DFT results

- tetragonal (P42/nmc) ZrO2 doped with Ge on 6.25% of the cation sites, plus uncompensated vacancies on 1.56% of the O sites, no applied stress, one SQS realization with cell contents Zr30Ge2O63: PBEsol (remark: the same calculation in r2SCAN+rVV10 missed its lab check) direction-averaged clamped-strain static permittivity 42.4, lowest eigenvalue of the clamped static dielectric tensor 21.6, intermediate principal low-frequency dielectric constant at constant strain, ionic plus electronic 52.0, largest principal static relative permittivity ε^S 53.6
- gas-phase reaction TaI → Ta + I: a collision-limit estimate on ωB97M-V//PBE0-D3(BJ) (remark: not checked against measurements; spin-orbit coupling is treated only roughly; a ground state's spin is unsure) log₁₀ of the upper-bound high-pressure-limit rate coefficient in s⁻¹ at 200 °C -11.4, log₁₀ of the upper-bound high-pressure-limit rate coefficient in s⁻¹ at 300 °C -6.9, log₁₀ of the upper-bound high-pressure-limit rate coefficient in s⁻¹ at 400 °C -3.7